Calculated properties

Compound	System	Method	Remark	Result
hydroxylated anatase TiO₂(001) slab with 4.7 terminally bound OH per nm² of surface	Ti atom (in C6H18N3Ti; bonded to 3 N, and to O of the surface) of the adsorbed product of the step O-H* + Ti(NMe2)4 → O-Ti(NMe2)3* + HNMe2, θ = 0.78 nm⁻²	PBEsol ΔSCF on r2SCAN+rVV10 geometries	its lab check passed, but had no case like this; the real surface's full reconstruction is left out; the product may have lower forms; less sure for a transition metal in a compound	core-level Ti 2p3/2 binding-energy shift (relative to the substrate's own line) -2.31 eV
clean (111) surface of iridium	Ti atom (bonded to 4 Cl, and to 2 Ir of the surface) of intact adsorbed TiCl4, θ = 0.98 nm⁻²	RPBE ΔSCF on r2SCAN+rVV10 geometries	not checked against measurements; less sure for a transition metal in a compound	core-level Ti 2p3/2 binding-energy shift (relative to Ti bonded to 4 Cl in gaseous TiCl4, after adding the adsorbate-free surface's work function) -4.07 eV
TiN(111), with a full layer of O in the places of the next N, and H on one O in three	Ti atom (bonded to 4 Cl, and to O of the surface) of intact adsorbed TiCl4, coverage 1.08 per nm²	RPBE ΔSCF on r2SCAN+rVV10 geometries	its lab check passed, but had no case like this; an idealized termination; less sure for a transition metal in a compound	core-level Ti 2p3/2 binding-energy shift (relative to the substrate's own line) 1.26 eV
pristine C54 TiSi₂(001)	surface Ti atom (bonded to 6 Si, and to 2 O of the adsorbate; 0.1 Å above the adsorbate-free surface's top heavy atom) beside intact adsorbed RuO4, θ = 0.64 nm⁻²	r2SCAN ΔSCF on r2SCAN+rVV10 geometries	its lab check passed, but had no case like this; the thin slab distorts; the surface is metastable, as it has a lower form; partly dissociated, with a bond stretched by over 18%; at best metastable, as a reacted form is lower; a bond of the surface opens	core-level Ti 2p3/2 binding-energy shift (relative to the substrate's own line) 1.02 eV; initial-state part of the Ti 2p3/2 shift (relative to the substrate's own line) 1.38 eV; final-state (screening) part of the Ti 2p3/2 shift (relative to the substrate's own line) -0.36 eV
RuAl(110) (clean surface)	Ti atom (bonded to 4 F, and to Ru of the surface) of intact adsorbed TiF4, θ = 1.00 nm⁻²	PBEsol ΔSCF on r2SCAN+rVV10 geometries	not checked against measurements; less sure for a transition metal in a compound	core-level Ti 2p3/2 binding-energy shift (relative to Ti bonded to 4 F in gaseous TiF4, after adding the adsorbate-free surface's work function) -6.64 eV
a-InGaZnO₄ functionalized with OH at 6.9 groups/nm²	Ti atom (in C6H18N3Ti; bonded to 3 N, and to 2 O of the surface) of the adsorbed product of the step O-H* + Ti(NMe2)4 → O-Ti(NMe2)3* + HNMe2, θ = 0.86 nm⁻²	HSE06 ΔSCF on r2SCAN+rVV10 geometries	not checked against measurements; one small patch, and a learned potential made the glass; the surface is metastable, as it has a lower form; the product may have lower forms; less sure for a transition metal in a compound	core-level Ti 2p3/2 binding-energy shift (relative to Ti bonded to 4 N in gaseous Ti(NMe2)4) 0.56 eV
clean (0001) surface of ruthenium	Ti atom (in Cl3Ti; bonded to 3 Cl, and to Ru of the surface) of the adsorbed product of the step TiCl4 → TiCl3* + Cl*, θ = 0.99 nm⁻²	r2SCAN ΔSCF on r2SCAN+rVV10 geometries	not checked against measurements; the product may have lower forms; less sure for a transition metal in a compound	core-level Ti 2p3/2 binding-energy shift (relative to Ti bonded to 4 Cl in gaseous TiCl4, after adding the adsorbate-free surface's work function) -5.30 eV; initial-state part of the Ti 2p3/2 shift (relative to Ti bonded to 4 Cl in gaseous TiCl4, after adding the adsorbate-free surface's work function) -1.78 eV; final-state (screening) part of the Ti 2p3/2 shift (relative to Ti bonded to 4 Cl in gaseous TiCl4, after adding the adsorbate-free surface's work function) -3.52 eV
gaseous titanium tetrabromide (TiBr4)	Ti atom (bonded to 4 Br), gas phase, single molecule	RPBE ΔSCF on r2SCAN+rVV10 geometries	less sure for a transition metal in a compound	core-level Ti 2p3/2 binding-energy shift (relative to Ti bonded to 4 Cl in gaseous TiCl4) -0.86 eV
gaseous (cyclopentadienyl)trimethoxotitanium (TiCp(OMe)3)	Ti atom (bonded to 3 O and 5 C), gas phase, single molecule	RPBE ΔSCF on r2SCAN+rVV10 geometries	less sure for a transition metal in a compound	core-level Ti 2p3/2 binding-energy shift (relative to Ti bonded to 4 Cl in gaseous TiCl4) -2.70 eV
clean (111) surface of rhodium	Ti atom (bonded to 4 Cl, and to Rh of the surface) of intact adsorbed TiCl4, θ = 1.01 nm⁻²	PBEsol ΔSCF on r2SCAN+rVV10 geometries	not checked against measurements; less sure for a transition metal in a compound	core-level Ti 2p3/2 binding-energy shift (relative to Ti bonded to 4 Cl in gaseous TiCl4, after adding the adsorbate-free surface's work function) -4.47 eV
β-Si₃N₄ (0001) facet functionalized with NH₂ at 6.0/nm² and NH at 6.0/nm²	Ti atom (bonded to 4 O, and to N of the surface) of intact adsorbed Ti(OiPr)4, θ = 0.67 nm⁻²	HSE06 ΔSCF on r2SCAN+rVV10 geometries	not checked against measurements; less sure, as electrons probably drifted into a level that the hole pulls down; less sure for a transition metal in a compound	core-level Ti 2p3/2 binding-energy shift (relative to Ti bonded to 4 O in gaseous Ti(OiPr)4) -1.09 eV
clean Si-Co-Si trilayer-terminated CoSi₂(111)	Ti atom (bonded to 4 N, and to Co of the surface) of intact adsorbed Ti(NMe2)4, θ = 0.91 nm⁻²	RPBE ΔSCF on r2SCAN+rVV10 geometries	not checked against measurements; less sure for a transition metal in a compound	core-level Ti 2p3/2 binding-energy shift (relative to Ti bonded to 4 N in gaseous Ti(NMe2)4, after adding the adsorbate-free surface's work function) -0.13 eV
(110) surface of molybdenum with a 2×1 superstructure of oxygen in threefold hollows at half-monolayer coverage	Ti atom (bonded to 4 Cl, and to 2 O of the surface) of intact adsorbed TiCl4, θ = 0.89 nm⁻²	PBEsol ΔSCF on r2SCAN+rVV10 geometries	not checked against measurements; partly dissociated, with a bond stretched by over 18%; at best metastable, as a reacted form is lower; less sure for a transition metal in a compound	core-level Ti 2p3/2 binding-energy shift (relative to Ti bonded to 4 Cl in gaseous TiCl4, after adding the adsorbate-free surface's work function) -3.73 eV